Calculated properties

amorphous HfLaOxNy (Hf:La = 64:36, O:N = 87:13) by r²SCAN+rVV10 (remark: a learned potential made the glass) → density 8.123 g/cm³, Young's modulus 110.115 GPa, mean coordination of the cations 6.250, mean bond length 2.258 Å, formation energy -3.458 eV/atom
amorphous Ta0.69Si0.21Pb0.1O2.245 by r²SCAN+rVV10 (remark: a learned potential made the glass) → density 6.55 g/cm³